Simulation summary

Calculations on silver thiophosphate in Pmn21, #31 with PBE (remark: doubtful: it includes the strain energy of another functional's geometry) yield an E_f of -0.2 eV/atom. Calculations on the (100) surface plane of C38-type manganese aluminum germanide (3.8 Å film) with LDA yield a work function φ of 4.4 eV. Calculations on a niobium atom occupying a hafnium lattice site in HfZrSi2O8 in I-4m2, #119 (1 in 4) with SevenNet-0 (machine-learned potential) yield a substitutional energy of 3.6 eV. Calculations on the (110) surface of zinc-blende GaSb in F-43m (4.3 Å film) with PBEsol yield an ionisation energy of 4.8 eV. Experimentally, it has an ionisation energy of 4.76 eV (single crystal, (110) face, photoelectric threshold).